1. (001)-oriented monoclinic V2Mo5 surface (space group C2/m), thickness t = 20.4 Å: BEEF-vdW (remark: doubtful: it includes the strain energy of another functional's geometry) surface formation energy 3.29 J/m²
2. (110)-oriented tetragonal NbCrN surface (space group P4/nmm), thickness t = 10.6 Å: LDA (remark: doubtful: it includes the strain energy of another functional's geometry) surface formation energy 2.44 J/m²
3. (11-20)-oriented hexagonal Ba4IrCuZn2 surface (space group P-6m2), thickness t = 8.9 Å: PET-OMat-S (machine-learned potential) surface formation energy 0.37 J/m²
4. (11-20)-oriented rhombohedral InAl3P3Sb surface (space group R3m), thickness t = 8.1 Å: LDA (remark: doubtful: it includes the strain energy of another functional's geometry) surface formation energy 0.77 J/m²
5. CaGeO3 (space group R-3), (11-20) surface, 7.7 Å film: PBEsol surface formation energy 0.89 J/m²
6. (100)-oriented tetragonal LaIr2B2C surface (space group I4/mmm), thickness t = 5.8 Å: rev-vdW-DF2 (remark: doubtful: it includes the strain energy of another functional's geometry) surface formation energy 2.32 J/m²
7. (10-10)-oriented hexagonal magnesium germanide surface (space group P-62m), thickness t = 18.5 Å: r²SCAN+SOC surface formation energy 0.88 J/m²
8. (100)-oriented orthorhombic AlGa2N3 surface (space group Cmc21), thickness t = 14.2 Å: r2SCAN surface formation energy 2.00 J/m²
9. (001)-oriented monoclinic Ba2Sr8Mg surface (space group C2/m), thickness t = 8.7 Å: HSE06 (remark: doubtful: it includes the strain energy of another functional's geometry) surface formation energy 0.44 J/m²
10. (010)-oriented monoclinic MgHgS2 surface (space group Cm), thickness t = 3.8 Å: r2SCAN surface formation energy 0.35 J/m²
11. (100)-oriented tetragonal Cs2SnBr4I2 surface (space group I4/mmm), thickness t = 11.9 Å: r2SCAN surface formation energy 0.10 J/m²
12. (11-20)-oriented hexagonal BaIr surface (space group P63/mmc), thickness t = 10.9 Å: HSE12s (remark: doubtful: it includes the strain energy of another functional's geometry) surface formation energy 0.62 J/m²
13. (11-20)-oriented rhombohedral CoPdNi2 surface (space group R3m), thickness t = 6.4 Å: EAM (force field) surface formation energy 1.86 J/m²
14. (100)-oriented monoclinic AcHO2 surface (space group P21), thickness t = 8.5 Å: MS2 (remark: doubtful: it includes the strain energy of another functional's geometry) surface formation energy 0.52 J/m²
15. (100)-oriented tetragonal Ga2Sn2Bi surface (space group P4/mbm), thickness t = 8.6 Å: r²SCAN+SOC surface formation energy 0.35 J/m²
16. Tl2SeBr6 (space group I4/m), (101) surface, 17.7 Å film: LDA (remark: doubtful: it includes the strain energy of another functional's geometry) surface formation energy 0.10 J/m²
17. (001)-oriented orthorhombic nickel germanide surface, thickness t = 5.7 Å: PET-OMAD-S (machine-learned potential) surface formation energy 1.44 J/m²
18. (110)-oriented tetragonal NbRu2Fe surface (space group P4/mmm), thickness t = 11.0 Å: mBEEF (remark: doubtful: it includes the strain energy of another functional's geometry) surface formation energy 2.30 J/m²
19. (110)-oriented tetragonal Hf5Mn4Ga surface (space group P4/mmm), thickness t = 6.7 Å: r2SCAN surface formation energy 1.70 J/m²
20. (100)-oriented tetragonal PdNi4Cu4 surface (space group I4/mmm), thickness t = 7.6 Å: r2SCAN surface formation energy 1.93 J/m²
21. (010)-oriented orthorhombic VW4Si10 surface (space group Fmmm), thickness t = 7.8 Å: rev-vdW-DF2 (remark: doubtful: it includes the strain energy of another functional's geometry) surface formation energy 2.61 J/m²
22. (001)-oriented monoclinic CsVSe2 surface (space group C2/c), thickness t = 10.6 Å: vdW-DF-cx (remark: doubtful: it includes the strain energy of another functional's geometry) surface formation energy 0.56 J/m²
23. MnRh5In4 (space group P4/mmm), (110) surface, 8.9 Å film: PBEsol surface formation energy 1.48 J/m²
24. (100)-oriented tetragonal SrMgZn surface (space group P4/nmm), thickness t = 9.0 Å: PBEsol surface formation energy 0.68 J/m²
25. (11-20)-oriented hexagonal MnRhAs surface (space group P63mc), thickness t = 4.0 Å: r2SCAN (remark: doubtful: it includes the strain energy of another functional's geometry) surface formation energy 1.20 J/m²
26. (110)-oriented orthorhombic Rb2KOCl surface (space group Cmcm), thickness t = 3.9 Å: PBEsol surface formation energy 0.25 J/m²
27. (100)-oriented tetragonal Sr2CuGaO3S surface (space group P4/nmm), thickness t = 5.8 Å: r²SCAN+D4 (remark: doubtful: it includes the strain energy of another functional's geometry) surface formation energy 1.14 J/m²
28. (100)-oriented monoclinic InGaS2 surface (space group C2/c), thickness t = 11.7 Å: WC surface formation energy 0.08 J/m²
29. CoCuAl3 (space group R3m), (11-20) surface, 5.5 Å film: SevenNet-l3i5 (machine-learned potential) surface formation energy 1.15 J/m²
30. (11-20)-oriented hexagonal Mo2Ru3Ni surface (space group P-6m2), thickness t = 5.4 Å: LDA (remark: doubtful: it includes the strain energy of another functional's geometry) surface formation energy 3.32 J/m²
31. CaMgY2 (space group P4/mmm), (110) surface, 7.9 Å film: MACE-MPA-0 (machine-learned potential) surface formation energy 0.68 J/m²
32. (11-20)-oriented trigonal TiNiAl2 surface (space group P3m1), thickness t = 8.4 Å: r2SCAN surface formation energy 1.48 J/m²